DFT results

rev-vdW-DF2 gives MgZn₅STe₅ in P3m1, No. 156 a hole eff. mass (directional harmonic avg.) of 0.246 m_e. PBE gives Ga₃AlO₆ in R3, No. 146 a hole eff. mass (directional harmonic avg.) of 1.485 m_e. r2SCAN+rVV10 gives Pb₂HfTiO₆ in Amm2, No. 38 (remark: doubtful) a hole eff. mass (directional harmonic avg.) of 0.605 m_e. PBE predicts that Sc₃InAlN₅ in I4mm, No. 107 (+3% biaxial strain in the (110) plane) has a hole eff. mass (directional harmonic avg.) of 0.348 m_e. PBEsol+D3 predicts that CdZn₃S₂Se₂ in Cmm2, No. 35 (+0.8% biaxial strain in the (100) plane) has a hole eff. mass (directional harmonic avg.) of 0.301 m_e, an elastic strain energy of 1.035 meV/atom and a mean in-plane stress (negative in compression) of 0.944 GPa. GLLB-SC predicts that MgCdSSe in P3m1, No. 156 (+1.2% uniaxial strain along [11-20]) has a hole eff. mass (directional harmonic avg.) of 0.562 m_e. PBEsol predicts that In₂Al₂P₃As in Pm, No. 6 has a hole eff. mass (directional harmonic avg.) of 0.207 m_e. PBE+SOC predicts that KAlF₄ in I4̄m2, No. 119 has a hole eff. mass (directional harmonic avg.) of 4.059 m_e.